r2SCAN+U predicts that CuMg3O4 [#65] has an average Bader charge of Cu of 1.18 e, an average Bader charge of Mg of 1.75 e and an average Bader charge of O of -1.60 e.

r2SCAN meta-GGA predicts that PdCuP [#216] has a N(EF) of 0.48 per eV per atom.

r2SCAN meta-GGA predicts that SrZnPdF6 [#149] has a shear modulus of 21.9 GPa, a tensile modulus of 59.5 GPa, a Poisson ratio of 0.36, a crystal density of 4.58 g/cc, an incompressibility K of 69.0 GPa and a universal anisotropy of 1.3.

r2SCAN+rVV10 gives K2SrZrTe4 [#10] a conduction-band density-of-states effective mass of 1.1 m_0, an effective DOS Nc (T = 300 K) of 2.8e+19 cm⁻³, an energy separation to the next conduction band of 0.86 eV, an effective hole mass of 0.42 m_0, a hole DOS mass mdh of 0.58 m_0 and an effective density of states in the valence band at 300 K of 1.1e+19 cm⁻³.

r2SCAN meta-GGA gives Sc3Ni4Sn2 [#164] a DOS at the Fermi level (SOC included) of 0.65 per eV per atom.

r2SCAN meta-GGA gives CuNbTe2 [P21/m] a shear modulus of 40.2 GPa, a tensile modulus of 101 GPa, a Poisson ratio of 0.26, a crystal density of 7.53 g/cc, an incompressibility K of 68.3 GPa and a universal anisotropy of 0.40.

r2SCAN meta-GGA gives Y2NiZn [Amm2] a magnitude of the Zn quadrupole coupling constant of 14.4 MHz and a highest nuclear quadrupole resonance frequency of zinc of 3.85 MHz.

r2SCAN meta-GGA gives ScRh4Al3 [#123] an average Bader charge of Sc of 1.57 e, an average Bader charge of Rh of -1.83 e and an average Bader charge of Al of 1.92 e.

r2SCAN meta-GGA gives NaNS2O4F2 [P21/c] a formation energy from the elements of -1.45 eV per atom.

r2SCAN meta-GGA gives ScZr2Ni3 [#123] a shear modulus of 37.3 GPa, a tensile modulus of 102 GPa, a Poisson ratio of 0.36, a crystal density of 6.91 g/cc, an incompressibility K of 124 GPa and a universal anisotropy of 0.02.

r2SCAN+U shifted to the HSE06 gap predicts that PbU3O8 [P-1] has a n(0) of 2.43, a high-frequency relative permittivity of 5.88, a 589 nm refractive index of 2.73, a long-wavelength Δn of 0.141, a birefringence at a wavelength of 589 nm of 0.408 and an optical absorption edge at 1 μm⁻¹ (direct transitions only) of 1.98 eV.

HSE06 hybrid DFT gives Ba3In2Sn3 [#63] a calculated band gap of 0.00 eV.

r2SCAN+rVV10 gives Cs4Zr3Se14 [#15] a formation energy from the elements of -1.23 eV per atom.

HSE06 hybrid DFT predicts that TlInGa2F8 [#164] has a calculated band gap of 4.31 eV.

r2SCAN shifted to the HSE06 gap predicts that SnGeO3 [#15] has a calculated blueshift of the absorption onset from the bandgap of 1.01 eV, an optical absorption edge at 10 μm⁻¹ (direct transitions only) of 3.86 eV, a direct absorption coefficient at 589 nm of 0.00 per μm and an ideal solar cell efficiency η (thickness L = 0.5 μm, direct absorption) of 1.7 %.

r2SCAN meta-GGA gives rhenium dinitride [#14] a N(EF) of 0.033 per eV per atom.

r2SCAN meta-GGA gives Mg2TaNi3Sb3 [#9] a conduction-band density-of-states effective mass of 2.1 m_0, an effective DOS Nc (T = 300 K) of 7.4e+19 cm⁻³, an energy separation to the next conduction band of 0.03 eV, an effective hole mass of 0.73 m_0, a hole DOS mass mdh of 0.99 m_0 and an effective density of states in the valence band at 300 K of 2.5e+19 cm⁻³.

r2SCAN+rVV10 predicts that K4Pu3TiSe8 [#166] has an energy separation between the spin-up and spin-down valence band maxima of 1.30 eV and an E_CBM(opposite spin) − E_CBM of 0.58 eV.

r2SCAN meta-GGA predicts that La5Ni2Ge [#140] (remark: metallic, and in good metals electrons carry most of the heat) has a ratio of bulk modulus to shear modulus of 4.08, a longitudinal acoustic velocity of 3.16 km s⁻¹, a shear-wave speed cs of 1.36 km s⁻¹, a mean sound speed of 1.53 km s⁻¹, a TD of 153 K and a minimal lattice thermal conductivity (k_min) of 0.37 W/(m·K).

r2SCAN meta-GGA gives BaLa3Ru [Pmmm] (remark: metallic, and in good metals electrons carry most of the heat) a ratio of bulk modulus to shear modulus of 1.79, a longitudinal acoustic velocity of 2.59 km s⁻¹, a shear-wave speed cs of 1.47 km s⁻¹, a mean sound speed of 1.63 km s⁻¹, a TD of 141 K and a minimal lattice thermal conductivity (k_min) of 0.26 W/(m·K).

r2SCAN meta-GGA gives SmCo2P2 [#139] an average Bader volume of Sm of 16.4 Å3, an average Bader volume of Co of 11.2 Å3 and an average Bader volume of P of 16.2 Å3.

r2SCAN meta-GGA gives La4AgIn3 [#123] a nearest-neighbour La–Ag distance of 3.31 Å and a nearest-neighbour La–In distance of 3.40 Å.

r2SCAN meta-GGA predicts that SrZnGaAl2 [#44] has an intensity reflection coefficient at 450 nm of 55 %, an intensity reflection coefficient at 550 nm of 58 %, an intensity reflection coefficient at 633 nm of 55 % and an intensity reflection coefficient at 650 nm of 55 %.

r2SCAN+rVV10 gives Tl6PaCl12 [R-3] a calculated band gap of 0.00 eV.